{"compound": "β-Si3N4(0001) with 6.0 OH and 6.0 NH per nm²", "system": "surface N atom (bonded to 2 H and 2 Si; donating 2 H bonds to O; 1.3 Å below the adsorbate-free surface's top heavy atom) beside intact adsorbed WF6, coverage 0.67 per nm²", "method": "PBEsol ΔSCF on r²SCAN+rVV10 geometries", "remark": "its lab check passed, but had no case like this; the surface is metastable, as it has a lower form; a bond of the surface opens", "N 1s binding energy (referenced to the vacuum level of the adsorbate-free surface, calibrated to one measured line) [eV]": 405.57, "N 1s binding energy shift relative to the substrate peak [eV]": 2.65}